| Formula | System | Functional | Remark | Orders of magnitude by which uptake on Cu(111) is faster than on SiO2 at 250 °C | Orders of magnitude by which uptake on Cu(111) is faster than on SiO2 at 400 °C | Orders of magnitude by which uptake on Cu(111) is faster than on SiO2 at 550 °C |
|---|---|---|---|---|---|---|
| bare Cu(111) surface relative to amorphous SiO2 with 4.1 OH nm⁻² | initial uptake of MoOCl4 with no inhibitor, precursor gas at 10 Pa | transition-state theory on r2SCAN+rVV10 (no better than guessing on published processes) | this method missed its lab check on sticking probabilities; first steps on ideal surfaces, not a film's selectivity; one patch of a glass that a learned potential made; the slab has a lower form; this approach missed its lab check on selectivity; uptake on Cu(111) may be too high | 1.2 | 1.8 | 2.3 |